At the PET-OMAD-S (machine-learned potential) level, Al2Ga2P3As [Pm] (+0.8% uniaxial deformation along [100]) shows an atomic volume of 21.0 Å³/atom.